{"compound": "C26H24Cl2CoN8O10S2", "space_group": "P-1", "method": "r²SCAN+rVV10", "energy above hull [meV/atom]": 493, "cohesive energy [eV/atom]": 4.70, "density [g/cm³]": 1.78}